Computed values

When Au in Fm-3m (+2% uniaxial strain along [110]) is calculated with EAM (force field), the energy relative to the unstrained cell is 1.698 meV/atom and the uniaxial stress, positive in tension is 1.429 GPa.
When Ca2YMg3 in P4/mmm is calculated with PBEsol, the resistivity at 300 K is 31.4 μΩ cm.